First-principles data

Compound  Case  Functional  Remark  Result
near-interface P–H complex (P on the Si site) in HfO2/Si(001)  0.4 Å deep in Si, interface 1, top HfO2/Si(001) interface  HISS  one site in one model; one charge is only metastable; the passivant doesn't stay bonded at the defect; includes a wider rearrangement of the stack; the same calculation in HSE06 missed its lab check  transition level above valence band of Si (+1/0) -0.19 eV; transition level above valence band of Si (0/-1) 2.79 eV; transition level above valence band of Si (-1/-2) -0.81 eV
N on Si's site near the interface of pseudomorphic Si0.75Ge0.25 on Si(001)  2.4 Å from interface 1 into the Si, bonded to 4 Si atoms  HSE06  one site in one model; this method missed its lab check  transition level above valence band of Si (0/-1) 0.88 eV; transition level below conduction band of Si (0/-1) 0.24 eV
an O vacancy with added 2 H near the interface of Si4O5N2 on Si(001)  0.3 Å into the amorphous Si4O5N2 from interface 1  HISS  one site in one model; one charge is only metastable; the passivant doesn't stay bonded at the defect; its depth differs with its charge; the same calculation in HSE06 missed its lab check  transition level above valence band of Si (+2/+1) -0.41 eV
B on Si's site with added H near the interface of SiO2 on Si(001)  0.6 Å into the Si from interface 1  HSE06  one site in one model; one charge is only metastable; this method missed its lab check  transition level above valence band of Si (+1/0) -1.60 eV; transition level above valence band of Si (0/-1) 3.26 eV; transition level above valence band of Si (0/-2) 2.15 eV
H_i close to the Si(001)–Si2N2O boundary  depth of 0.1 Å in amorphous Si2N2O from interface 2, 1 N neighbor(s) in charge state +1, 1 Si neighbor(s) in charge state -1  r²SCAN  one site in one model; its depth differs with its charge; the same calculation in HSE06 missed its lab check  transition level above valence band of Si (+1/-1) 0.66 eV
H_i near the interfaces of HfO2 with a SiO2 interlayer on Si(001)  2.0 Å into amorphous HfO2 from interface 3 (the second SiO2/HfO2 interface), bonded to 1 O at charge +1 and to 2 Hf at charge -1  HISS  one site in one model; its depth differs with its charge; the same calculation in HSE06 missed its lab check  transition level above valence band of Si (+1/-1) 0.58 eV
a Si vacancy near the interface of Al2O3 on Si(001)  8.6 Å into the Si from interface 2, the lower (001) face of Si against Al2O3, at a site bonded to 4 Si  HISS  one site in one model; a nearby site is lower; a lower state of another sort isn't counted; not converged with the cell's size; the same calculation in HSE06 missed its lab check  transition level above valence band of Si (-1/-2) 1.16 eV
Hf on Si's site near the interface of Hf0.5Zr0.5O2/SiO2 on Si(001)  in Hf0.5Zr0.5O2 (amorphous), distance 0.1 Å to the first SiO2–Hf0.5Zr0.5O2 boundary, interface 2, site with 4-fold oxygen coordination  TASK  one site in one model; one charge is only metastable; not converged with the cell's size; the same calculation in HSE06 missed its lab check  transition level above valence band of Si (0/-1) 2.35 eV
O vacancy near the interface of Al2O3/SiO2 on the (001) surface of Si  interface 4 (bottom Si(001) face against a-SiO2), d = 2.6 Å into the SiO2, site bonded to 2 Si atoms  r²SCAN  one site in one model; one charge is only metastable; the defect moves or rebonds away from this site; the same calculation in HSE06 missed its lab check  transition level above valence band of Si (+2/0) -0.29 eV; transition level above valence band of Si (+1/0) -0.75 eV
H_i near the interfaces of ZrO2 with a SiO2 interlayer on Si(001)  depth 2.1 Å in the amorphous SiO2, from interface 2 (the first interface between SiO2 and ZrO2), 1 O neighbours in charge state +1, 1 Zr in charge state -1  r²SCAN  one site in one model; one charge is only metastable; the same calculation in HSE06 missed its lab check  transition level above valence band of Si (+1/0) 2.18 eV; transition level above valence band of Si (0/-1) -1.79 eV